DFT results

Q: What does r2SCAN meta-GGA give for Fe5Ge3 (C2/c)?
A: The mean Bader basin volume V_Bader of Fe is 11.2 Å³ and the mean Bader basin volume V_Bader of Ge is 16.1 Å³.